transition-state theory on rev-vdW-DF2//r2SCAN+rVV10 predicts that H2 adsorbed on amorphous SiO2 with 4.1 OH per nm², carrying the product of O-H* + MoOF4 → O-MoOF3* + HF (1.45 nm² cell) (remark: not checked against measurements; one patch of a glass that a learned potential made; the slab has a lower form) has an Arrhenius E$_{des}$ for intact molecular desorption at 250 °C of 0.02 eV, a log10 of the molecular desorption rate constant in s⁻¹ at 150 °C of 12.0, a log10 of the molecular desorption rate constant in s⁻¹ at 250 °C of 12.1, a log10 of the molecular desorption rate constant in s⁻¹ at 350 °C of 12.1 and a log10 of the molecular desorption rate constant in s⁻¹ at 450 °C of 12.1.